DFT results

HSE06 (relaxed in HSE06) predicts that interstitial H in amorphous In-Sn oxide (In:Sn = 5:1) (Fermi level at the conduction band minimum, against ½H2) (remark: a learned potential made the glass; the activation energy is too high, to judge by measurements on In-Ga-Zn oxides) has a standard deviation over samples of the lowest formation energy plus long-range migration barrier (charge +1) of 0.07 eV.

HISS predicts that H interstitial defect in amorphous Ga₂O₃ (Fermi energy at EC, chemical potential set by ½H₂) (remark: a learned potential made the glass; the activation energy is too high, to judge by measurements) has a standard deviation over samples of the lowest formation energy plus long-range migration barrier (charge +1) of 0.18 eV.